DFT results

r2SCAN meta-GGA run on InGaZnO4 in the amorphous phase, metal with a share of the trapped electrons at interstitial H (charge -1; with two electrons trapped on metals) (remark: such values missed their lab check, which had only other elements; a learned potential made the glass; some sites may ionize in a larger cell; some sites aren't minima in HSE06; most sites include a lasting rearrangement of the glass; most sites are probably less stable than at charge +1) finished: size of the quadrupole coupling C_Q of ¹¹⁵In (mean over 68 sites where that is In) = 269 MHz, size of the quadrupole coupling C_Q of ¹¹⁵In (lowest of 68 sites where that is In) = 126 MHz, size of the quadrupole coupling C_Q of ¹¹⁵In (highest of 68 sites where that is In) = 476 MHz, scatter (1σ) of the size of the quadrupole coupling C_Q of ¹¹⁵In (over 68 sites where that is In) = 84 MHz, size of the quadrupole coupling C_Q of ¹¹⁵In (mean over the 19 sites where it's bonded to 3 O) = 308 MHz